DFT results

formula	space group	theory	result
Ni2Pd3Cl10	C2/m	r2SCAN+U+rVV10	highest magnetic moment on any atom 1.67 μ_B; magnetization 0.00 T; energy of the lowest non-ferromagnetic order relative to the ferromagnetic state -6 meV per magnetic atom
UThN2	I4_1/amd	r2SCAN	highest magnetic moment on any atom 1.65 μ_B; magnetization 0.00 T; magnitude of the spin polarization at the Fermi level 0.0 %; energy of the lowest non-ferromagnetic order relative to the ferromagnetic state -20 meV per magnetic atom
Ga2CoMn5	P-4m2	r2SCAN	highest magnetic moment on any atom 3.67 μ_B; magnetization 0.17 T; magnitude of the spin polarization at the Fermi level 3 %
Cu7O8	Immm	r2SCAN	highest magnetic moment on any atom 0.74 μ_B; magnetization 0.19 T; magnitude of the spin polarization at the Fermi level 53 %